Simulation summary

hafnium(III) nitride in Fm3̄m, no. 225, random substitution of nitrogen by fluorine, 2.9 defects per 100 lattice sites, i.e. 6% of the N sublattice, static lattice, directionally averaged by PBEsol + Kubo-Greenwood -> residual resistivity 28.7 μΩ cm, residual resistivity per defect concentration 9.9 μΩ cm per % of sites
Fe_6 cluster on the clean GaN(101̄0) surface, unreacted on the surface by r2SCAN+rVV10 (remark: this method missed its lab check; a larger cell may hold a lower, longer shape; the flat form isn't level) -> energy of the heaped or upright form less the flat-lying form 0.20 eV